Simulation summary

| compound | space group | system | theory | remark | result |
|---|---|---|---|---|---|
| MgCd2Zn3Se6 | Pmm2 | - | PET-OMAD-S+D3(BJ) (machine-learned potential) | - | polycrystalline shear modulus in the Voigt-Reuss-Hill approximation 18.70 GPa; VRH Young's modulus 50.84 GPa; Poisson's ratio (Voigt–Reuss–Hill average) 0.359; vL (polycrystal) 4.010 km/s; aggregate shear-wave velocity VS 1.880 km/s; θD from elastic constants 218.3 K |
| Pb2Sn3HgSe6 | Cm | - | PBEsol | - | volume per atom 26.4 Å^3/atom |
| ordered Ta0.5Nb0.5Pt5 | C2/m | - | r²SCAN+SOC | - | DOS near EF (about ±0.4 eV) 0.695 states/eV per atom |
| NaSrCdBi | F-43m | - | vdW-DF2 | - | volume per atom 33.9 Å^3/atom |
| Y2CS | R3m | -1.5% biaxial strain in the (11-20) plane | r2SCAN | - | a 3.648 Å; lattice constant c 19.30 Å; ρ_calc 4.910 g/cm^3; mean distance to the closest neighbouring atom 2.562 Å; shortest S–X distance (X in the first shell) 2.809 Å; largest S–ligand distance in the first coordination shell 2.853 Å |
| In2N | R-3m | - | HSE06 | - | volume per atom 17.2 Å^3/atom |
| CuAu-ordered Ga0.5Al0.5N | - | - | PBEsol | - | min. optical phonon freq. at Γ (imag. as negative) 251.5 cm⁻¹; lattice contribution to the thermal conductivity normal to the c axis at 300 K 145.7 W/(m·K); lattice thermal conductivity (κxx + κyy + κzz)/3 at 300 K with one isotope per element 141.6 W/(m·K) |
| wurtsalt ZnZrN2 | - | -1.5% biaxial strain in the (0001) plane | PBEsol | - | elastic strain energy 8.237 meV atom⁻¹; average in-plane stress (tensile positive) -6.994 GPa |
| Sr2Ca2Mg2SbAsP2 | Cm | - | r²SCAN+D3(BJ) | - | volume per atom 26.2 Å^3/atom |
| MoSi5C6 | P3m1 | - | HSE06 | - | volume per atom 10.7 Å^3/atom |
| Ca2RuN2 | I4/mmm | - | LDA | - | volume per atom 14.8 Å^3/atom |
| Ag3NbS2TeSe | Cm | -1% biaxial strain in the (001) plane | r2SCAN | - | static dielectric constant ε0 5.9 |
| 312 MAX phase Ti3C2Sn | - | - | HSE06 | - | volume per atom 13.1 Å^3/atom |
| Ba2HFI2 | P-4m2 | +0.8% uniaxial strain along [110] | HSE06 | - | calculated minimum vertical band gap 4.473 eV |
| V3Ta2NbC6 | P4mm | - | SevenNet-0 (machine-learned potential) | - | incompressibility 320 GPa |
| FeCuN | P4/nmm | at 12 GPa | PBEsol | - | magnetic moment 0.52 Bohr magnetons per atom |
| ZrTi2S5Se | P3m1 | - | HSE06+D3(BJ) | - | elastic stiffness constant C33 63.06 GPa; elastic stiffness constant C44 20.76 GPa; Poisson's ratio (Voigt–Reuss–Hill average) 0.196 |
| Fr2S3 | Cmc2_1 | - | rMS-RPBEl | doubtful: it relaxed to a cell whose proportions differ from the given one's by over 8% | calculated band gap Eg 1.99 eV |
| KIn3Br4 | Cmmm | - | rev-vdW-DF2 | doubtful | CBM effective mass 0.32 m0 |
| ordered AlP0.5As0.5 | Pmn2_1 | - | GFN1-xTB (tight binding) | - | min. optical phonon freq. at Γ (imag. as negative) 63.85 cm⁻¹ |
| MgAg2SnTe4 | I-4 | - | SevenNet-l3i5 (machine-learned potential) | - | formation enthalpy -0.34 eV atom⁻¹ |
| SrBe2P2 | P-3m1 | - | PBEsol | doubtful | CBM effective mass 0.41 m0 |
| LaPt2As2 | I4/mmm | - | LDA | - | calculated band gap Eg 0.00 eV |
| ordered Rh5Zn0.5Cd0.5 | I4/mmm | - | PBEsol | - | volume per atom 13.9 Å^3/atom |
| Ba2BiSb2 | Immm | - | PBEsol | - | formation enthalpy -0.88 eV atom⁻¹ |
| ordered Cd0.5Mg0.5Se | P4/mmm | - | r2SCAN | without LO-TO splitting | highest optical phonon frequency at Γ 176 cm⁻¹ |
| Sr3YAl8 | P3m1 | - | OFR2 | doubtful: it includes the strain energy of another functional's geometry | formation enthalpy -0.31 eV atom⁻¹ |
| Sr2CaCu | P4mm | - | SevenNet-0 (machine-learned potential) | - | formation enthalpy 0.01 eV atom⁻¹ |
| ScNbS4 | P2/c | - | vdW-DF2 | - | CBM effective mass 1.01 m0 |
| SrMn2As2 | P-3m1 | on the lattice of SrMn2P2 | HSE06 | doubtful: it relaxed to a cell whose proportions differ from the given one's by over 8%; without LO-TO splitting | highest optical phonon frequency at Γ 228 cm⁻¹ |
| CaGaAlS4 | P4/nbm | - | r2SCAN | without LO-TO splitting | highest optical phonon frequency at Γ 498 cm⁻¹ |
| BaZnOS | Cmcm | - | AM05 | - | formation enthalpy -1.88 eV atom⁻¹ |